Calculated properties

Al4NP2As in Pmm2, #25, neutral missing phosphorus atom (VP) (site 1 of 2), supercell size: 32 atoms by r2SCAN meta-GGA -> net spin moment of the cell 0.997 μB, largest spin moment on one atom 0.070 μB
Ag5InF8 in I-4, #82, neutral missing silver atom (VAg) (4-fold site), supercell size: 28 atoms by SCAN+rVV10 -> net spin moment of the cell 1 μB, largest spin moment on one atom 0.530 μB
zircon-type YVO4, yttrium-site sodium (Na_Y), 1 in every 6 substituted by r2SCAN meta-GGA -> net spin moment of the cell 2 μB, largest spin moment on one atom 0.177 μB
cubic KTaO3, tantalum-site aluminum (AlTa), 1 in every 8 substituted by HSE06 hybrid DFT (remark: doubtful) -> net spin moment of the cell 0.500 μB, largest spin moment on one atom 0.082 μB
α-cristobalite GeO2, germanium-site silver (AgGe), 1 in every 8 substituted by PBEsol+D3(BJ) -> net spin moment of the cell 1 μB, largest spin moment on one atom 0.172 μB
ScIn3Al4N8 in C2, #5, neutral missing indium atom (VIn) (site 1 of 2), supercell size: 32 atoms by DFT (PBEsol) (remark: doubtful: the cell, or its vacuum, may be too small for this result) -> net spin moment of the cell 1 μB, largest spin moment on one atom 0.455 μB
K2FeGeTe4 in I-42m, #121, neutral missing iron atom (VFe), supercell size: 32 atoms by DFT-LDA (remark: doubtful: the moment doesn't fit the electron count, so bands are partly filled on this k-mesh) -> net spin moment of the cell 13.66 μB, largest spin moment on one atom 3.232 μB
LuWO4Cl in P-1, #2, neutral missing tungsten atom (VW), supercell size: 28 atoms by r2SCAN meta-GGA -> net spin moment of the cell 4 μB, largest spin moment on one atom 0.907 μB